formula; system; functional; work function φ [eV]
cadmium(II) oxide; film, in (110) orientation,, around 14 angstroms thick, outermost cadmium swapped out for copper; DFT (LDA); 5.96